| Crystal | Symmetry | Theory | Remark | Result |
|---|---|---|---|---|
| FNaO<sub>2</sub>Se | Cc | HSE | - | calculated E<sub>g</sub> 4.54 eV |
| CdSc<sub>2</sub>Se<sub>4</sub> (cadmium scandium selenide) | Fd-3m | r2SCAN+rVV10 | without LO-TO splitting | top zone-centre optical mode 303 cm^-1 |
| ScCuH2 | P4/mmm | r²SCAN | - | volumetric mass density 4.95 g cm⁻³; energy relative to the most stable decomposition products 253 meV atom⁻¹; cohesive energy of the solid 3.46 eV/atom; Fermi-level density of states 0.26 per eV per atom |
| RbCaSb (rubidium calcium antimonide) | P4/nmm | r2SCAN+rVV10 | - | E<sub>f</sub> -0.99 eV/atom |